Computed values

Formula  Space group  System  Method  Remark  Result
polar orthorhombic HfO2  Pca21  substitutional Sc impurity at the Hf site next to a substitutional Ta impurity at the Hf site, most stable geometry for each charge state  HSE06  not checked against measurements  relaxation volume (charge +1, Fermi level at the valence band top) -2.5 Å³; relaxation volume (charge +1, Fermi level at the conduction band bottom) -1.0 Å³
4H-SiC  P63mc  Al on Si's site next to C on Si's site, in its lowest form at each charge  HSE06  not checked against measurements  relaxation volume (charge -1, Fermi level at the valence band top) -6.3 Å³; relaxation volume (charge -1, Fermi level at the conduction band bottom) -6.7 Å³; slope of the formation energy with tensile biaxial strain in the (001) plane (charge -1, Fermi level at the valence band top) 191 meV/%; slope of the formation energy with tensile strain under uniaxial stress along [100] (charge -1, Fermi level at the valence band top, minimum over orientations) 62 meV/%; slope of the formation energy with tensile strain under uniaxial stress along [100] (charge -1, Fermi level at the valence band top, maximum over orientations) 84 meV/%